Formula & Space group & Case & Functional & Remark & Density of states within about 0.2 eV of the Fermi level [states/eV per atom] \\
\hline
NaHg & Cmcm & - & DFT-LDA & - & 0.365 \\
CsCl-type IrAl & - & uniaxially strained by +1.5% along [001], zero transverse strain & DFT (PBEsol) & doubtful: the average over energy may be far from the value at the Fermi level itself, and can even change the other way & 0.343 \\